Computed values

- NiAl (CsCl prototype) with Al replaced by Ru at the Σ5 [001](210) STGB, solute coverage 1.36 atoms/nm²: DFT-PBEsol (remark: not checked against measurements) segregation energy at the most favorable site relative to the corresponding bulk NiAl site, negative if segregating -1.08 eV